Calculations on an O atom (neighbours Ga at 1.91 Å (which has 4 O), Zn at 2.04 Å (4 O), In at 2.19 Å (5 O), In at 2.40 Å (4 O); 2.81 Å from the defect) at interstitial H (charge -1; as H on metal; nearest metals In at 1.8 Å, Ga at 2.7 Å, Zn at 2.8 Å, Ga at 3.1 Å and In at 3.3 Å) in InGaZnO4 (amorphous, low density, 4.75 g/cm³) with r²SCAN (remark: not checked against measurements; a learned potential made the glass; usually not the lowest form at this charge; without the cell's charged background, about 0.2 eV higher per unit of positive charge; with the core hole its sign may differ) yield an initial-state O 1s binding-energy shift (relative to its element's mean in the defect-free film) of 0.35 eV and an initial-state O 1s binding-energy shift (relative to the same atom without the defect) of -0.60 eV.